Simulation summary

## Hg2AsCl2 (C2/m)
r²SCAN+rVV10 results
formation energy: -0.6 eV/atom

## Bi1 Hg1 I6 Rb1 (P312)
r²SCAN+rVV10 results
formation energy: -0.7 eV/atom

## Al3 Hf3 Mn1 Si2 (P-62m)
r2SCAN results
formation energy: -0.5 eV/atom

## La3 Mg1 N6 P2 (P-3m1)
r2SCAN results
formation energy: -1.3 eV/atom

## Am2 O2 Pb1 (I4/mmm)
r2SCAN results
formation energy: -2.3 eV/atom

## LiCd3 (P63/mmc)
r2SCAN results
formation energy: -0.2 eV/atom

## Br3 Cl1 Se1 (Pmn21)
r²SCAN+rVV10 results
formation energy: -0.2 eV/atom

## In8 Ni1 Sc2 (P4/mmm)
r2SCAN results
formation energy: -0.3 eV/atom

## F3 O3 V2 (P1)
r²SCAN+U results
formation energy: -2.6 eV/atom

## Nb1 Sn2 Ti5 (I4/mmm)
r2SCAN results
formation energy: -0.3 eV/atom

## Ag1 Al1 La1 (P-62m)
r2SCAN results
formation energy: -0.4 eV/atom

## Ag1 Li1 S1 (Cmme)
r2SCAN results
formation energy: -0.8 eV/atom

## Cs2 O12 Pu3 Tl1 (C2/m)
r2SCAN results
formation energy: -2.3 eV/atom

## C22H18N2O4 (P-1)
r²SCAN+rVV10 results
formation energy: -0.2 eV/atom

## Al3 Ir2 Sr2 (C2/m)
r2SCAN results
formation energy: -0.7 eV/atom

## Ga2 Mg1 Sr4 (R-3m)
r2SCAN results
formation energy: -0.2 eV/atom

## Ca1 F14 H2 Sb2 (P21/c)
r2SCAN results
formation energy: -2.6 eV/atom

## GaSn (Pmmn)
r2SCAN results
formation energy: 0.2 eV/atom

## Cl6 Ni1 Sb1 Tl1 (P312)
r²SCAN+U+rVV10 results
formation energy: -1.0 eV/atom

## Pd14CuTe (Amm2)
r2SCAN results
formation energy: -0.1 eV/atom

## Ca2Fe22O33 (P1)
r²SCAN+U results
formation energy: -1.8 eV/atom

## F1 N2 Ti2 (I4/mmm)
r2SCAN results
formation energy: -2.3 eV/atom

## YSc2Au4Zn (R-3m)
r2SCAN results
formation energy: -0.7 eV/atom

## Ag2 Au1 Br6 Pd1 (P1)
r²SCAN+rVV10 results
formation energy: -0.3 eV/atom